First-principles data

- intact Si–O bond near the interface of monoclinic-phase HfO2(001) on amorphous SiO2, 0.6 Å into the amorphous SiO2 from interface 1, total charge 0, reaction: Si-O + HF → Si-F + H-O: r²SCAN+rVV10 (remark: one path at one site in one model; the bonds that change differ from those named; an end point may not be fully relaxed; the path dips below its end; not checked against measurements) formation energy of the final state from the neutral site and gas-phase HF 0.01 eV